{"compound": "BN", "space_group": "F-43m", "system": "Mg on B's site next to Si on B's site, charge +1, spin 1/2, about Cs symmetry, nucleus: B with 4 N at 1.55 to 1.57 Å, 2.7 Å from the atom with the most spin", "method": "hybrid DFT (HSE06)", "remark": "in a test radical the isotropic part was over 25% off the all-electron value", "a_iso(¹¹B) [MHz]": -4.33, "axial part b of the boron-11 hyperfine tensor (where A∥ = a + 2b) [MHz]": 0.67}